DFT results

| Crystal | Space group | Functional | Ti-site bond length averaged over the 12 nearest neighbours [angstrom] |
|---|---|---|---|
| intermetallic Ti$_{2}$Al$_{5}$ | C2/m | DFT (r2SCAN) | 2.830 |